Computed values

When a shorted capacitor of tetragonal (P4mm) PbZr0.5Ti0.5O3 (001) between Ni(001) electrodes (17 cation planes thick, ending in (Zr,Ti)O2, ordered alloy, fcc Ni strained to fit the film, abrupt single-domain model, planes counted from the interface that the polarization points away from) is calculated with r2SCAN+rVV10 (remark: not checked against measurements), the out-of-plane polar cation-anion offset in cation plane 13 is 0.30 Å, the out-of-plane polar cation-anion offset in cation plane 14 is 0.39 Å, the out-of-plane polar cation-anion offset in cation plane 15 is 0.30 Å, the out-of-plane polar cation-anion offset in cation plane 16 is 0.29 Å and the out-of-plane polar cation-anion offset in cation plane 17 is 0.21 Å.